Simulation summary

monoclinic Co1 O5 Sb1 Sr1 (P2₁/c, No. 14)
functional: r2SCAN
density: 5.61 g/cm³
cohesive energy: 4.81 eV/atom

NdTa2O6F (Imma), (110) surface
functional: r2SCAN
remark: 4f levels left out
ionization potential: 7.67 eV

MnZnGe (F-43m)
functional: r2SCAN
net moment: 1.18 μB per atom

Ag6Al (C2/m)
functional: the RPA on the volume (on r²SCAN's orbitals)
volume by the RPA: 16.80 Å³ per atom

Sr4Fe3O10 (I4/mmm)
functional: r2SCAN
bulk modulus: 145 GPa

Hf3TiN4 (R-3m), bands: pbesol
functional: PBEsol+Gutzwiller
mass enhancement by the Gutzwiller approximation: 1.03
electronic heat capacity coefficient γ by the Gutzwiller approximation, per formula unit: 6.4 mJ/(mol K²)
root-mean-square local moment along one axis by the Gutzwiller approximation, on the most magnetic site: 1.408 μB

Ca2NiAlO5 (Ima2), (101) surface
functional: r2SCAN
surface energy: 1.41 J/m²

orthorhombic Co1 Mo1 Ti4 (Cmmm, No. 65), (130)-oriented surface
functional: r2SCAN
surface energy: 2.08 J/m²